First-principles data

| formula | symmetry | case | experiment | functional | remark | magnetic moment [μ_B/atom] |
|---|---|---|---|---|---|---|
| CuPd₃Fe | Cmcm, #63 | - | - | hybrid DFT (HSE06) | - | 0.9 |
| MoNiO₄ | Cmcm, #63 | uudd state | - | DFT (r2SCAN) | - | 0.0 |
| Cr2NiAu | P4/mmm | -1.2% uniaxial strain along [110] | - | DFT-PBEsol | - | 0.0 |
| Ag₃Ti | I4/mmm, #139 | - | - | DFT-PBEsol | - | 0.1 |
| RbCuMnTe2 | I-4m2 | - | - | HSE12s | - | 1.0 |
| Co₂O | Pnnm, #58 | - | - | DFT (r2SCAN) | - | 1.4 |
| ZnMn | P4/mmm, #123 | ↑↑↓ spin order | - | mBEEF | - | 0.6 |
| PtMnSrAs₂ | F222, #22 | - | - | DFT (r2SCAN) | - | 0.0 |
| Al₃Ni₂Co₃Ti₂ | P4mm, #99 | external pressure of 8 GPa | - | AM05 | - | 0.0 |
| Ge₈H₂₄N₆NiO₄ | P1̄, #2 | - | - | HSE06+SOC | - | 0.0 |
| Ti2Co3Mg2 | R3m | on the lattice of Ti2Co3Al2 | - | DFT-PBEsol | - | 0.2 |
| Ni | Fm3̄m, #225 | -1.5% [111] uniaxial strain | unstrained Ni (Fm-3m): saturation moment per atom 0.6 μB (bulk value) | BLYP | - | 0.6 |
| MnS₆F₂ | C2/m, #12 | (010)-plane biaxial strain: -2.4% | - | r2SCAN+SOC | - | 0.6 |
| GaIn₃Mn₈Fe₄ | Pm3̄m, #221 | - | - | AM05 | - | 1.9 |
| Am2O2BrCl | P4mm | - | - | hybrid DFT (HSE06) | - | 2.0 |
| RuMn₄Zr₅ | P4/mmm, #123 | - | - | DFT (LDA) | doubtful | 0.2 |